Relaxed structures from a DFT study of SiMe3Cl adsorbed on AlN(0001), with three F for every four top Al atoms

They can include metastable forms and reference structures, such as a clean host or a free molecule. Learned potentials proposed many of the starting structures, and made any amorphous part.

A slab (Al48C3ClF9H18N48Si), relaxed in r2SCAN+rVV10 with the first 57 atoms held:
128
Lattice="10.7517 0 0 -5.3759 9.3113 0 0 0 32" pbc="T T F"
H 1.787 0.009 5
H -0.885 1.552 5
H 1.787 3.095 5
H 7.163 3.113 5
H 4.49 4.655 5
H 1.787 6.216 5
H 7.163 6.198 5
H -0.885 7.759 5
H 1.787 9.302 5
N 7.169 0.002 6.022
N 4.48 1.552 6.022
N 9.854 1.552 6.023
N 1.793 3.105 6.023
N 7.169 3.102 6.022
N -0.896 4.656 6.022
N 4.478 4.656 6.023
N -3.583 6.209 6.022
N 1.793 6.206 6.023
N -0.898 7.759 6.023
N 4.48 7.759 6.022
N -3.583 9.309 6.023
Al 3.621 0.064 6.586
Al 0.896 1.552 6.617
Al 6.199 1.552 6.586
Al 3.621 3.04 6.586
Al -1.755 3.167 6.586
Al 0.823 4.655 6.586
Al 6.272 4.656 6.617
Al -1.755 6.144 6.586
Al 3.621 6.271 6.586
Al 0.896 7.759 6.617
Al 6.199 7.759 6.586
Al 3.621 9.248 6.586
N 3.584 0 8.481
N 8.96 0 8.481
N 0.896 1.552 8.481
N 6.272 1.552 8.481
N -1.792 3.104 8.481
N 3.584 3.104 8.481
N 0.896 4.656 8.481
N 6.272 4.656 8.481
N -1.792 6.207 8.481
N 3.584 6.207 8.481
N -4.48 7.759 8.481
N 0.896 7.759 8.481
Al 1.792 0 9.069
Al 7.168 0 9.069
Al -0.896 1.552 9.069
Al 4.48 1.552 9.069
Al 1.792 3.104 9.069
Al 7.168 3.104 9.069
Al -0.896 4.656 9.069
Al 4.48 4.656 9.069
Al -3.584 6.207 9.069
Al 1.792 6.207 9.069
Al -0.896 7.759 9.069
Al 4.48 7.759 9.069
N 4.499 1.522 10.919
N 1.785 3.108 10.938
N 4.482 4.664 10.932
N 1.785 6.208 10.947
N 1.805 9.308 10.948
N 1.786 0.015 10.957
N -0.885 1.559 10.971
N 7.161 3.117 10.96
N -0.901 4.654 10.963
N 7.159 6.2 10.969
N -0.899 7.749 10.953
N 4.479 7.764 10.951
Al 3.601 3.08 11.462
Al 8.97 0.003 11.595
Al 6.283 1.548 11.566
Al 0.906 1.57 11.609
Al 8.95 3.102 11.587
Al 0.893 4.658 11.563
Al 6.247 4.653 11.605
Al -1.801 6.201 11.569
Al 3.581 6.214 11.556
Al -4.485 7.769 11.577
Al 0.902 7.766 11.557
Al -1.796 9.309 11.553
N 3.636 3.026 13.277
N 6.291 1.545 13.433
N 3.56 6.204 13.431
N -4.482 7.78 13.445
N 0.888 7.768 13.428
N -1.788 9.292 13.437
N 8.984 0.009 13.483
N 0.95 1.623 13.518
N 8.941 3.12 13.479
N 0.888 4.656 13.466
N 6.177 4.658 13.514
N -1.8 6.201 13.483
Al 4.504 1.534 14.006
Al 1.934 3.185 14.001
Al -0.903 4.648 14.021
Al 4.328 4.597 13.997
Al -0.892 7.77 13.959
Al 1.795 0.014 14.092
Al 7.182 0.011 14.08
Al -0.876 1.57 14.113
Al 7.13 3.099 14.11
Al 1.791 6.227 14.068
Al 7.108 6.214 14.075
Al 4.484 7.748 14.09
F 2.948 4.187 15.27
F 4.322 1.684 15.656
F -3.517 6.218 15.737
F 1.565 6.36 15.717
F 4.488 7.503 15.731
F 1.645 9.262 15.732
F -0.798 1.673 15.766
F 7.088 3.153 15.765
H -1.92 7.565 15.797
H 0.02 7.663 15.804
F -3.511 9.278 15.75
C -0.962 7.769 16.296
Cl -0.863 4.564 16.355
H -1.018 8.782 16.697
Si -0.899 6.407 17.583
H -3.323 6.204 17.96
H 1.537 6.435 17.963
C -2.432 6.241 18.584
C 0.645 6.361 18.58
H -2.386 5.343 19.203
H 0.687 5.447 19.176
H -2.503 7.106 19.249
H 0.625 7.208 19.272

A slab (Al48C3ClF9H18N48Si), relaxed in r2SCAN+rVV10 with the first 57 atoms held:
128
Lattice="10.7517 0 0 -5.3759 9.3113 0 0 0 32" pbc="T T F"
H 1.787 0.009 5
H -0.885 1.552 5
H 1.787 3.095 5
H 7.163 3.113 5
H 4.49 4.655 5
H 1.787 6.216 5
H 7.163 6.198 5
H -0.885 7.759 5
H 1.787 9.302 5
N 7.169 0.002 6.022
N 4.48 1.552 6.022
N 9.854 1.552 6.023
N 1.793 3.105 6.023
N 7.169 3.102 6.022
N -0.896 4.656 6.022
N 4.478 4.656 6.023
N -3.583 6.209 6.022
N 1.793 6.206 6.023
N -0.898 7.759 6.023
N 4.48 7.759 6.022
N -3.583 9.309 6.023
Al 3.621 0.064 6.586
Al 0.896 1.552 6.617
Al 6.199 1.552 6.586
Al 3.621 3.04 6.586
Al -1.755 3.167 6.586
Al 0.823 4.655 6.586
Al 6.272 4.656 6.617
Al -1.755 6.144 6.586
Al 3.621 6.271 6.586
Al 0.896 7.759 6.617
Al 6.199 7.759 6.586
Al 3.621 9.248 6.586
N 3.584 0 8.481
N 8.96 0 8.481
N 0.896 1.552 8.481
N 6.272 1.552 8.481
N -1.792 3.104 8.481
N 3.584 3.104 8.481
N 0.896 4.656 8.481
N 6.272 4.656 8.481
N -1.792 6.207 8.481
N 3.584 6.207 8.481
N -4.48 7.759 8.481
N 0.896 7.759 8.481
Al 1.792 0 9.069
Al 7.168 0 9.069
Al -0.896 1.552 9.069
Al 4.48 1.552 9.069
Al 1.792 3.104 9.069
Al 7.168 3.104 9.069
Al -0.896 4.656 9.069
Al 4.48 4.656 9.069
Al -3.584 6.207 9.069
Al 1.792 6.207 9.069
Al -0.896 7.759 9.069
Al 4.48 7.759 9.069
N 1.784 0.008 10.938
N 4.477 1.561 10.935
N 1.788 3.103 10.945
N 1.806 6.208 10.947
N -0.877 7.726 10.923
N 7.16 0.011 10.956
N 9.856 1.549 10.951
N 7.155 3.104 10.965
N -0.899 4.647 10.955
N 4.483 4.66 10.954
N -3.589 6.219 10.967
N 4.49 7.766 10.973
Al -1.777 9.291 11.46
Al 8.951 0.003 11.591
Al 0.892 1.56 11.574
Al 6.248 1.552 11.597
Al 3.576 3.11 11.565
Al 8.951 3.091 11.562
Al 0.905 4.659 11.557
Al 6.265 4.662 11.581
Al -1.792 6.197 11.553
Al 3.593 6.212 11.595
Al -4.473 7.784 11.599
Al 0.913 7.758 11.564
N -1.741 9.234 13.275
N 3.562 3.106 13.445
N 8.944 3.093 13.446
N 0.892 4.664 13.434
N 0.914 7.755 13.424
N 8.937 0.01 13.469
N 0.9 1.559 13.454
N 6.181 1.562 13.509
N 6.274 4.687 13.463
N -1.79 6.175 13.463
N 3.603 6.216 13.481
N -4.42 7.827 13.533
Al 1.93 0.107 14.001
Al 4.334 1.498 13.995
Al -0.879 4.623 13.955
Al -3.578 6.222 14.025
Al -0.863 7.752 13.979
Al 7.138 0.001 14.109
Al 9.853 1.538 14.086
Al 1.782 3.119 14.11
Al 7.132 3.102 14.068
Al 4.472 4.648 14.095
Al 1.803 6.22 14.081
Al 4.478 7.79 14.112
F 2.966 1.074 15.275
F -1.067 7.852 15.638
F -0.84 1.657 15.742
F 7.249 3.211 15.73
F 4.538 4.481 15.744
F 1.622 6.246 15.732
F 7.003 0.059 15.758
F 1.641 3.303 15.754
H -1.605 4.013 15.782
H -0.509 5.609 15.805
F 4.589 7.816 15.766
C -0.937 4.724 16.298
Cl -3.668 6.365 16.352
H -0.101 4.148 16.699
Si -2.083 5.451 17.585
H -0.876 7.575 17.877
H 7.455 3.355 18.009
C -1.346 6.843 18.532
C 7.79 4.201 18.605
H 6.928 4.649 19.103
H -2.097 7.339 19.149
H -0.581 6.432 19.197
H 8.476 3.843 19.378

A slab (Al48C3ClF9H18N48Si), relaxed in r2SCAN+rVV10 with the first 57 atoms held:
128
Lattice="10.7517 0 0 -5.3759 9.3113 0 0 0 32" pbc="T T F"
H 1.787 0.009 5
H -0.885 1.552 5
H 1.787 3.095 5
H 7.163 3.113 5
H 4.49 4.655 5
H 1.787 6.216 5
H 7.163 6.198 5
H -0.885 7.759 5
H 1.787 9.302 5
N 7.169 0.002 6.022
N 4.48 1.552 6.022
N 9.854 1.552 6.023
N 1.793 3.105 6.023
N 7.169 3.102 6.022
N -0.896 4.656 6.022
N 4.478 4.656 6.023
N -3.583 6.209 6.022
N 1.793 6.206 6.023
N -0.898 7.759 6.023
N 4.48 7.759 6.022
N -3.583 9.309 6.023
Al 3.621 0.064 6.586
Al 0.896 1.552 6.617
Al 6.199 1.552 6.586
Al 3.621 3.04 6.586
Al -1.755 3.167 6.586
Al 0.823 4.655 6.586
Al 6.272 4.656 6.617
Al -1.755 6.144 6.586
Al 3.621 6.271 6.586
Al 0.896 7.759 6.617
Al 6.199 7.759 6.586
Al 3.621 9.248 6.586
N 3.584 0 8.481
N 8.96 0 8.481
N 0.896 1.552 8.481
N 6.272 1.552 8.481
N -1.792 3.104 8.481
N 3.584 3.104 8.481
N 0.896 4.656 8.481
N 6.272 4.656 8.481
N -1.792 6.207 8.481
N 3.584 6.207 8.481
N -4.48 7.759 8.481
N 0.896 7.759 8.481
Al 1.792 0 9.069
Al 7.168 0 9.069
Al -0.896 1.552 9.069
Al 4.48 1.552 9.069
Al 1.792 3.104 9.069
Al 7.168 3.104 9.069
Al -0.896 4.656 9.069
Al 4.48 4.656 9.069
Al -3.584 6.207 9.069
Al 1.792 6.207 9.069
Al -0.896 7.759 9.069
Al 4.48 7.759 9.069
N 7.182 0.024 10.929
N 1.798 3.088 10.942
N -0.901 4.648 10.943
N 1.794 6.21 10.93
N 7.148 6.207 10.946
N -0.895 7.763 10.932
N 4.477 1.538 10.966
N -0.883 1.554 10.96
N 7.165 3.113 10.957
N 4.474 4.66 10.962
N 4.473 7.756 10.972
N -3.576 9.305 10.971
Al 0.908 4.647 11.5
Al -1.807 6.213 11.498
Al 0.911 7.784 11.49
Al 8.963 0.008 11.59
Al 0.906 1.545 11.593
Al 6.271 1.558 11.583
Al 3.59 3.098 11.582
Al 8.955 3.093 11.572
Al 6.26 4.656 11.595
Al 3.569 6.207 11.602
Al 6.263 7.759 11.593
Al -1.783 9.296 11.605
N 0.926 7.815 13.317
N 0.893 4.649 13.363
N -1.802 6.203 13.361
N 8.961 0.028 13.469
N 0.932 1.536 13.48
N 6.271 1.569 13.457
N -1.773 3.125 13.479
N 3.585 3.09 13.454
N 6.254 4.669 13.473
N 3.497 6.211 13.514
N 6.264 7.758 13.492
N -1.758 9.226 13.539
Al -0.878 4.691 13.852
Al 1.803 3.12 14.049
Al 1.657 6.24 13.975
Al -0.792 7.645 13.988
Al 7.165 0.02 14.055
Al 4.493 1.548 14.103
Al -0.875 1.555 14.119
Al 7.157 3.113 14.111
Al 4.45 4.652 14.122
Al -3.58 6.198 14.055
Al 4.443 7.767 14.109
Al -3.571 9.294 14.079
F 0.135 6.406 15.202
F 1.62 3.466 15.666
F 1.545 9.011 15.674
F 4.325 1.509 15.756
F -0.767 1.574 15.774
F 7.238 3.025 15.757
F 4.441 4.684 15.774
F 4.495 7.77 15.763
F 1.835 0.085 15.866
Cl -3.053 6.193 16.126
H -0.944 9.126 17.333
H 2.789 2.521 17.643
Si 2.01 0.178 17.65
H 1.022 2.424 17.77
H 5.89 7.529 17.938
H 4.999 9.052 17.916
H -1.713 7.646 17.969
C -1.717 8.733 17.995
C 1.96 1.96 18.071
C -4.835 8.57 18.255
H -1.438 9.043 19.008
H 2.033 2.015 19.163
H -4.815 8.6 19.349

A slab (Al48F9H9N48), relaxed in r2SCAN+rVV10 with the first 57 atoms held:
114
Lattice="10.7517 0 0 -5.3759 9.3113 0 0 0 28" pbc="T T F"
H 1.787 0.009 5
H -0.885 1.552 5
H 1.787 3.095 5
H 7.163 3.113 5
H 4.49 4.655 5
H 1.787 6.216 5
H 7.163 6.198 5
H -0.885 7.759 5
H 1.787 9.302 5
N 7.169 0.002 6.022
N 4.48 1.552 6.022
N 9.854 1.552 6.023
N 1.793 3.105 6.023
N 7.169 3.102 6.022
N -0.896 4.656 6.022
N 4.478 4.656 6.023
N -3.583 6.209 6.022
N 1.793 6.206 6.023
N -0.898 7.759 6.023
N 4.48 7.759 6.022
N -3.583 9.309 6.023
Al 3.621 0.064 6.586
Al 0.896 1.552 6.617
Al 6.199 1.552 6.586
Al 3.621 3.04 6.586
Al -1.755 3.167 6.586
Al 0.823 4.655 6.586
Al 6.272 4.656 6.617
Al -1.755 6.144 6.586
Al 3.621 6.271 6.586
Al 0.896 7.759 6.617
Al 6.199 7.759 6.586
Al 3.621 9.248 6.586
N 3.584 0 8.481
N 8.96 0 8.481
N 0.896 1.552 8.481
N 6.272 1.552 8.481
N -1.792 3.104 8.481
N 3.584 3.104 8.481
N 0.896 4.656 8.481
N 6.272 4.656 8.481
N -1.792 6.207 8.481
N 3.584 6.207 8.481
N -4.48 7.759 8.481
N 0.896 7.759 8.481
Al 1.792 0 9.069
Al 7.168 0 9.069
Al -0.896 1.552 9.069
Al 4.48 1.552 9.069
Al 1.792 3.104 9.069
Al 7.168 3.104 9.069
Al -0.896 4.656 9.069
Al 4.48 4.656 9.069
Al -3.584 6.207 9.069
Al 1.792 6.207 9.069
Al -0.896 7.759 9.069
Al 4.48 7.759 9.069
N 4.482 1.548 10.927
N 9.823 1.569 10.944
N 1.786 3.101 10.926
N 4.486 4.66 10.926
N 4.513 7.782 10.945
N 1.794 9.268 10.943
N 1.809 0.01 10.957
N 7.151 3.119 10.957
N -0.906 4.646 10.977
N -3.588 6.219 10.976
N 1.788 6.19 10.957
N -0.88 7.755 10.976
Al 6.279 1.524 11.504
Al 0.868 1.56 11.512
Al 3.584 3.103 11.506
Al 3.605 6.228 11.504
Al 3.61 0.007 11.58
Al 8.96 0 11.57
Al 8.925 3.109 11.618
Al 0.889 4.629 11.58
Al 6.253 4.674 11.587
Al -1.792 6.207 11.605
Al 0.909 7.726 11.624
Al -4.458 7.787 11.617
N 6.287 1.473 13.339
N 0.82 1.579 13.345
N 3.644 6.259 13.339
N 8.96 0.001 13.44
N 3.584 3.104 13.358
N 3.651 0.051 13.482
N 0.908 4.572 13.483
N 6.194 4.688 13.488
N -1.792 6.208 13.483
N 8.841 3.111 13.555
N 0.948 7.653 13.558
N -4.414 7.858 13.554
Al 1.856 0.181 14.008
Al 4.554 1.648 14.022
Al 1.839 2.992 14.025
Al 6.979 3.066 14.009
Al 4.359 4.672 14.023
Al 1.918 6.062 14.008
Al 9.819 1.55 14.07
Al -0.912 4.65 14.124
Al -3.58 6.226 14.127
Al -0.884 7.748 14.127
Al 4.496 7.791 14.066
Al 1.812 9.282 14.069
F 2.399 1.654 15.261
F 5.435 2.796 15.261
F 2.922 4.859 15.26
F 7.086 0.293 15.696
F -0.61 1.481 15.698
F 4.271 7.542 15.694
F -0.679 4.687 15.765
F 7.088 6.012 15.769
F -1.033 7.934 15.767

A slab (Al48F9H9N48), relaxed in r2SCAN+rVV10 with the first 57 atoms held:
114
Lattice="10.7517 0 0 -5.3759 9.3113 0 0 0 28" pbc="T T F"
H 1.787 0.009 5
H -0.885 1.552 5
H 1.787 3.095 5
H 7.163 3.113 5
H 4.49 4.655 5
H 1.787 6.216 5
H 7.163 6.198 5
H -0.885 7.759 5
H 1.787 9.302 5
N 7.169 0.002 6.022
N 4.48 1.552 6.022
N 9.854 1.552 6.023
N 1.793 3.105 6.023
N 7.169 3.102 6.022
N -0.896 4.656 6.022
N 4.478 4.656 6.023
N -3.583 6.209 6.022
N 1.793 6.206 6.023
N -0.898 7.759 6.023
N 4.48 7.759 6.022
N -3.583 9.309 6.023
Al 3.621 0.064 6.586
Al 0.896 1.552 6.617
Al 6.199 1.552 6.586
Al 3.621 3.04 6.586
Al -1.755 3.167 6.586
Al 0.823 4.655 6.586
Al 6.272 4.656 6.617
Al -1.755 6.144 6.586
Al 3.621 6.271 6.586
Al 0.896 7.759 6.617
Al 6.199 7.759 6.586
Al 3.621 9.248 6.586
N 3.584 0 8.481
N 8.96 0 8.481
N 0.896 1.552 8.481
N 6.272 1.552 8.481
N -1.792 3.104 8.481
N 3.584 3.104 8.481
N 0.896 4.656 8.481
N 6.272 4.656 8.481
N -1.792 6.207 8.481
N 3.584 6.207 8.481
N -4.48 7.759 8.481
N 0.896 7.759 8.481
Al 1.792 0 9.069
Al 7.168 0 9.069
Al -0.896 1.552 9.069
Al 4.48 1.552 9.069
Al 1.792 3.104 9.069
Al 7.168 3.104 9.069
Al -0.896 4.656 9.069
Al 4.48 4.656 9.069
Al -3.584 6.207 9.069
Al 1.792 6.207 9.069
Al -0.896 7.759 9.069
Al 4.48 7.759 9.069
N 7.17 0.037 10.944
N -0.86 1.528 10.943
N -0.893 4.651 10.927
N 7.162 6.205 10.926
N 4.444 7.742 10.945
N -0.89 7.763 10.926
N 4.494 1.556 10.977
N 1.788 3.087 10.976
N 7.164 3.125 10.957
N 4.473 4.665 10.976
N 1.776 6.198 10.957
N -3.567 9.306 10.957
Al -1.771 3.083 11.503
Al -1.792 6.207 11.506
Al 0.904 7.787 11.511
Al 6.244 7.751 11.503
Al 8.96 0 11.57
Al 0.918 1.524 11.624
Al 6.285 1.584 11.618
Al 3.584 3.103 11.605
Al 0.877 4.637 11.58
Al 6.265 4.681 11.587
Al 3.55 6.202 11.617
Al -1.766 9.304 11.58
N -1.73 3.05 13.338
N 6.198 7.732 13.338
N 0.912 7.837 13.345
N 8.96 -0.001 13.44
N -1.792 6.207 13.359
N 3.584 3.103 13.483
N 0.819 4.622 13.483
N 6.284 4.738 13.488
N -1.724 9.259 13.483
N 0.963 1.452 13.559
N 6.326 1.658 13.555
N 3.466 6.199 13.555
Al 7.296 3.248 14.01
Al -1.015 4.638 14.021
Al 1.604 6.242 14.009
Al -3.537 6.32 14.022
Al -0.822 7.662 14.024
Al -3.52 9.128 14.009
Al 7.189 0.03 14.069
Al 9.871 1.52 14.068
Al 4.494 1.562 14.124
Al 1.796 3.087 14.127
Al 4.463 4.66 14.127
Al 4.446 7.761 14.065
F -2.45 4.447 15.261
F 0.059 6.509 15.261
F -2.982 7.658 15.261
F 9.641 1.769 15.695
F 4.776 7.833 15.693
F 1.713 9.023 15.698
F 4.345 1.379 15.765
F 1.711 3.31 15.768
F 4.691 4.625 15.769
